DFT results

Calculations on the gas-phase dissociation Fe(CO)3(NCMe) → Fe(CO)3 + MeCN (NCMe: acetonitrile) with PBE0-D3(BJ)//ωB97X-D3(BJ) (remark: not checked against measurements) yield an energy required to break the bond at T = 0 K of 1.24 eV.
With B2GP-PLYP-D3(BJ)//ωB97X-D3(BJ), we obtain for WF<sub>3</sub>Cl<sub>3</sub> → WF<sub>2</sub>Cl<sub>3</sub> + F (gas phase) (remark: not checked against measurements) an energy required to break the bond at T = 0 K of 4.17 eV.
With r2SCAN-D4//ωB97X-D3(BJ), we obtain for MoH<sub>4</sub> → MoH<sub>3</sub> + H (gas phase) (remark: not checked against measurements) an energy required to break the bond at T = 0 K of 2.49 eV.
With ωB97M-V//ωB97X-D3(BJ), we obtain for the gas-phase dissociation SnMe3(CF3) → SnMe2(CF3) + CH3 (remark: not checked against measurements) an energy required to break the bond at T = 0 K of 3.01 eV.
With ωB97M-V//ωB97X-D3(BJ), we obtain for the dissociation of gaseous GeO into Ge and O atoms (remark: not checked against measurements; an atom's spin-orbit lowering may be too small) an energy required to break the bond at T = 0 K of 6.62 eV.
Calculations on the gas-phase dissociation c-C5HF7 → C5HF6 (SMILES F[C]1C(F)=CC(F)(F)C1(F)F) + F (parent molecule: 1,3,3,4,4,5,5-heptafluorocyclopentene) with PBE0-D3(BJ)//ωB97X-D3(BJ) (remark: not checked against measurements) yield an energy required to break the bond at T = 0 K of 4.26 eV.
Calculations on MgCl(NCO) → Mg(NCO) + Cl (gas phase) with r2SCAN-D4//ωB97X-D3(BJ) (remark: not checked against measurements) yield an energy required to break the bond at T = 0 K of 4.70 eV.
With r2SCAN-D4//ωB97X-D3(BJ), we obtain for the gas-phase dissociation tBuOH → tBu + OH (parent molecule: tert-butanol) (remark: not checked against measurements) an energy required to break the bond at T = 0 K of 3.72 eV.